Computed values

| formula | symmetry | case | theory | energy of formation [eV/atom] |
|---|---|---|---|---|
| C3Sb4 | No. 2 | - | r2SCAN+rVV10 | 0.03 |
| Ni3SnO5 | No. 2 | - | r2SCAN+U+rVV10 | -1.45 |
| Ba4MgAgSi2 | No. 140 | - | r²SCAN | -0.31 |
| Ca5Te4Se | No. 87 | - | SCAN | -1.91 |
| PdGa2Se4 | No. 227 | - | r2SCAN+rVV10 | -0.37 |
| WRe3C2 | P-3m1 | - | r²SCAN | -0.07 |
| AgScIr2O6 | No. 62 | - | r²SCAN | -1.40 |
| In2MoO6 | P41 | - | r²SCAN | -1.94 |
| ZrFe3 | R3m | - | r²SCAN | -0.15 |
| MgFe3Al2 | No. 164 | spin polarisation off | r²SCAN | 0.40 |
| Cd2TeSe | No. 26 | - | r2SCAN+rVV10 | -0.61 |
| CoRhZrTe6 | No. 6 | - | r2SCAN+rVV10 | -0.55 |